First-principles data

r2SCAN gives an O atom (bonded to 1 In, 1 Ga and 2 Zn; 2.82 Å from the defect) at an O vacancy holding one H (charge +1; as H on metal; the missing O was bonded to 2 In, 1 Ga and 1 Zn; nearest metals Ga at 1.7 Å, In at 2.4 Å, Zn at 2.6 Å, In at 2.8 Å and Zn at 3.2 Å) in InGaZnO$_4$ in the amorphous phase (remark: such values missed their lab check; a learned potential made the glass; the sign means little, as η is near 1) an oxygen-17 quadrupolar coupling C_Q of 2.87 MHz and an EFG asymmetry parameter η of 0.94.